DFT results

| formula | system | method | remark | result |
|---|---|---|---|---|
| a-In–Ga–Zn–O with cation ratio In:Ga:Zn = 2:3:1 | O atom (of a hydroxyl; neighbours Ga at 1.89 Å (which has 5 O), In at 2.10 Å (6 O), Zn at 2.27 Å (5 O); H at 0.990 Å; 0.99 Å from the defect) at interstitial H (charge +1; as a hydroxyl; nearest metals Ga at 2.4 Å, Ga at 2.5 Å, Ga at 2.6 Å, In at 2.8 Å and Zn at 2.8 Å) | LAK with a full core hole on r2SCAN geometries | such values missed their lab check; a learned potential made the glass | change in oxygen K-edge X-ray absorption onset energy from that of the same atom without the defect 1.49 eV; shift in the center of gravity of the O K-edge absorption relative to the same atom without the defect 1.10 eV |
| a-In$_2$O$_3$ | O atom (neighbours In at 2.07 Å (which has 5 O), In at 2.12 Å (6 O), In at 2.15 Å (6 O); 2.21 Å from the defect) at an O vacancy (charge +2; the missing O was bonded to 3 In; nearest metals In at 2.0 Å, In at 2.1 Å, In at 2.2 Å, In at 3.4 Å and In at 3.6 Å) | LAK with a full core hole on r2SCAN geometries | such values missed their lab check; a learned potential made the glass | change in oxygen K-edge X-ray absorption onset energy from that of the same atom without the defect -0.15 eV; shift in the center of gravity of the O K-edge absorption relative to the same atom without the defect -0.21 eV |
| amorphous indium-zinc oxide (2:1 In:Zn) | O atom (neighbours In at 2.11 Å (which has 5 O), In at 2.16 Å (5 O), In at 2.19 Å (6 O), In at 2.31 Å (6 O); 2.42 Å from the defect) at an O vacancy (charge 0; the missing O was bonded to 4 In; nearest metals In at 2.0 Å, In at 2.0 Å, In at 2.5 Å, In at 2.6 Å and In at 3.3 Å) | r2SCAN with a full core hole | such values missed their lab check; a learned potential made the glass; it may ionize in a larger cell; includes a lasting rearrangement of the glass | change in oxygen K-edge X-ray absorption onset energy from that of the same atom without the defect -0.29 eV; shift in the center of gravity of the O K-edge absorption relative to the same atom without the defect -0.16 eV |
| amorphous In-Ga oxide (In:Ga = 1:5) | O atom (of a hydroxyl; neighbours Ga at 1.85 Å (which has 4 O), In at 2.12 Å (6 O); H at 1.019 Å; 1.02 Å from the defect) at interstitial H (charge +1; as a hydroxyl; nearest metals Ga at 2.4 Å, Ga at 2.5 Å, In at 2.5 Å, Ga at 2.7 Å and Ga at 3.3 Å) | r2SCAN with half a core hole | such values missed their lab check; a learned potential made the glass | change in oxygen K-edge X-ray absorption onset energy from that of the same atom without the defect 1.40 eV; shift in the center of gravity of the O K-edge absorption relative to the same atom without the defect 1.65 eV |
| amorphous gallium-zinc oxide (1:2 Ga:Zn) | O atom (of a hydroxyl; neighbours Zn at 1.96 Å (which has 4 O), Zn at 2.02 Å (4 O), Zn at 2.27 Å (4 O); H at 0.990 Å; 0.99 Å from the defect) at interstitial H (charge +1; as a hydroxyl; nearest metals Zn at 2.3 Å, Zn at 2.5 Å, Ga at 2.6 Å, Zn at 2.8 Å and Ga at 2.9 Å) | LAK with a full core hole on r2SCAN geometries | such values missed their lab check; a learned potential made the glass; includes a lasting rearrangement of the glass | change in oxygen K-edge X-ray absorption onset energy from that of the same atom without the defect 1.71 eV; shift in the center of gravity of the O K-edge absorption relative to the same atom without the defect 0.58 eV |
| amorphous In-Ga-Zn oxide (In:Ga:Zn = 1:4:1) | O atom (of a hydroxyl; neighbours Ga at 2.03 Å (which has 5 O), In at 2.22 Å (6 O), In at 2.23 Å (5 O); H at 0.963 Å; 0.96 Å from the defect) at interstitial H (charge +1; as a hydroxyl; nearest metals Zn at 2.4 Å, Ga at 2.5 Å, Ga at 2.5 Å, In at 2.7 Å and In at 2.8 Å) | r2SCAN with half a core hole | such values missed their lab check; a learned potential made the glass | change in oxygen K-edge X-ray absorption onset energy from that of the same atom without the defect 2.56 eV; shift in the center of gravity of the O K-edge absorption relative to the same atom without the defect 1.49 eV |
| amorphous In-Ga-Zn oxide (In:Ga:Zn = 3:2:1) | O atom (of a hydroxyl; neighbours Ga at 1.93 Å (which has 4 O), In at 2.33 Å (6 O), In at 2.60 Å (6 O); H at 0.973 Å; 0.97 Å from the defect) at interstitial H (charge +1; as a hydroxyl; nearest metals Ga at 2.4 Å, Zn at 2.7 Å, In at 2.7 Å, Ga at 2.8 Å and In at 3.2 Å) | LAK with a full core hole on r2SCAN geometries | such values missed their lab check; a learned potential made the glass | change in oxygen K-edge X-ray absorption onset energy from that of the same atom without the defect 2.02 eV; shift in the center of gravity of the O K-edge absorption relative to the same atom without the defect 0.78 eV |
| amorphous gallium-zinc oxide (5:1 Ga:Zn) | O atom (neighbours Ga at 1.85 Å (which has 4 O), Ga at 1.92 Å (4 O), Ga at 1.99 Å (4 O); 2.22 Å from the defect) at an O vacancy (charge +2; the missing O was bonded to 4 Ga; nearest metals Ga at 1.9 Å, Ga at 2.1 Å, Ga at 2.2 Å, Ga at 2.4 Å and Ga at 3.6 Å) | LAK with a full core hole on r2SCAN geometries | such values missed their lab check; a learned potential made the glass | change in oxygen K-edge X-ray absorption onset energy from that of the same atom without the defect 0.09 eV; shift in the center of gravity of the O K-edge absorption relative to the same atom without the defect -0.52 eV |
| amorphous InGaZnO4 | O atom (of a hydroxyl; neighbours In at 2.05 Å (which has 6 O), In at 2.12 Å (6 O); H at 0.978 Å; 0.98 Å from the defect) at interstitial H (charge +1; as a hydroxyl; nearest metals Ga at 2.3 Å, In at 2.5 Å, Zn at 2.5 Å, In at 2.8 Å and In at 3.4 Å) | r2SCAN with a full core hole | such values missed their lab check; a learned potential made the glass; includes a lasting rearrangement of the glass | change in oxygen K-edge X-ray absorption onset energy from that of the same atom without the defect 1.40 eV; shift in the center of gravity of the O K-edge absorption relative to the same atom without the defect 0.97 eV |
| amorphous In-Ga oxide (In:Ga = 2:1) | O atom (neighbours Ga at 1.86 Å (which has 4 O), Ga at 1.88 Å (4 O), In at 2.08 Å (5 O); 1.87 Å from the defect) at an O vacancy (charge +2; the missing O was bonded to 3 In and 1 Ga; nearest metals Ga at 2.1 Å, In at 2.4 Å, In at 2.6 Å, Ga at 3.2 Å and In at 3.3 Å) | r2SCAN with a full core hole | such values missed their lab check; a learned potential made the glass | change in oxygen K-edge X-ray absorption onset energy from that of the same atom without the defect 0.43 eV; shift in the center of gravity of the O K-edge absorption relative to the same atom without the defect 0.07 eV |
| amorphous In-Ga-Zn oxide (In:Ga:Zn = 1:3:6) | O atom (neighbours Zn at 1.95 Å (which has 4 O), Ga at 1.96 Å (3 O), Zn at 1.98 Å (4 O), In at 2.21 Å (5 O); 3.21 Å from the defect) at an O vacancy (charge 0; the missing O was bonded to 1 Ga and 2 Zn; nearest metals Zn at 1.3 Å, Ga at 1.6 Å, Ga at 2.8 Å, Zn at 2.9 Å and Zn at 3.4 Å) | LAK with a full core hole on r2SCAN geometries | such values missed their lab check; a learned potential made the glass | change in oxygen K-edge X-ray absorption onset energy from that of the same atom without the defect 0.15 eV; shift in the center of gravity of the O K-edge absorption relative to the same atom without the defect -0.09 eV |
| amorphous indium-zinc oxide (1:5 In:Zn) | O atom (neighbours Zn at 1.91 Å (which has 3 O), Zn at 1.98 Å (4 O), Zn at 2.05 Å (4 O), In at 2.27 Å (5 O); 1.65 Å from the defect) at an O vacancy (charge +2; the missing O was bonded to 4 Zn; nearest metals Zn at 1.9 Å, Zn at 2.2 Å, Zn at 2.5 Å, Zn at 2.5 Å and Zn at 3.3 Å) | LAK with a full core hole on r2SCAN geometries | such values missed their lab check; a learned potential made the glass | change in oxygen K-edge X-ray absorption onset energy from that of the same atom without the defect 0.22 eV; shift in the center of gravity of the O K-edge absorption relative to the same atom without the defect -0.32 eV |
| a-In–Ga–Zn–O with cation ratio In:Ga:Zn = 2:1:2 | O atom (neighbours Ga at 1.89 Å (which has 5 O), Zn at 2.07 Å (3 O), Zn at 2.07 Å (4 O), Zn at 2.12 Å (5 O), Zn at 2.32 Å (4 O); 3.16 Å from the defect) at an O vacancy (charge 0; the missing O was bonded to 1 Ga and 3 Zn; nearest metals Zn at 1.2 Å, Ga at 1.9 Å, Zn at 2.3 Å, Zn at 2.6 Å and Zn at 3.6 Å) | r2SCAN with a full core hole | such values missed their lab check; a learned potential made the glass | change in oxygen K-edge X-ray absorption onset energy from that of the same atom without the defect -0.09 eV; shift in the center of gravity of the O K-edge absorption relative to the same atom without the defect -0.11 eV |
| a-In–Ga–Zn–O with cation ratio In:Ga:Zn = 3:1:2 | O atom (of those within 4 Å) whose 1s level changes most at an O vacancy (charge 0) | r2SCAN with half a core hole | such values missed their lab check; a learned potential made the glass; some sites may ionize in a larger cell; some sites include a lasting rearrangement of the glass | O K-edge XAS onset shift vs. the same atom without the defect (mean of 24 sites) -0.43 eV; O K-edge absorption onset shift relative to the same atom without the defect, minimum over 24 sites -1.55 eV; highest value over 24 sites of the oxygen K-edge X-ray absorption onset shift, referenced to the same atom without the defect 0.16 eV; 1σ spread in the O K-edge onset shift across 24 sites 0.39 eV; O K-edge XAS onset shift vs. the same atom without the defect (mean of the 5 sites with 3 In and 1 Zn nearest neighbors) -0.31 eV; mean O K-edge threshold shift with respect to the defect-free structure at the same site, 5 sites bonded to 1 In, 1 Ga and 2 Zn -0.61 eV |
| a-In–Ga–Zn–O with cation ratio In:Ga:Zn = 1:1:2 | O atom (neighbours Zn at 1.97 Å (which has 4 O), Zn at 1.97 Å (4 O), Ga at 2.00 Å (5 O), Zn at 2.08 Å (4 O); 2.56 Å from the defect) at an O vacancy (charge +2; the missing O was bonded to 4 Zn; nearest metals Zn at 1.9 Å, Zn at 2.2 Å, Zn at 2.4 Å, Zn at 2.7 Å and Zn at 2.9 Å) | LAK with a full core hole on r2SCAN geometries | such values missed their lab check; a learned potential made the glass | change in oxygen K-edge X-ray absorption onset energy from that of the same atom without the defect -0.27 eV; shift in the center of gravity of the O K-edge absorption relative to the same atom without the defect -0.06 eV |
| amorphous gallium-zinc oxide (2:1 Ga:Zn) | O atom (neighbours Ga at 1.80 Å (which has 4 O), Ga at 1.85 Å (4 O), Zn at 2.00 Å (4 O); 3.36 Å from the defect) at an O vacancy (charge +2; the missing O was bonded to 2 Ga and 1 Zn; nearest metals Zn at 2.6 Å, Ga at 2.9 Å, Ga at 3.0 Å, Ga at 3.1 Å and Ga at 3.2 Å) | r2SCAN with half a core hole | such values missed their lab check; a learned potential made the glass | change in oxygen K-edge X-ray absorption onset energy from that of the same atom without the defect 0.10 eV; shift in the center of gravity of the O K-edge absorption relative to the same atom without the defect 0.03 eV |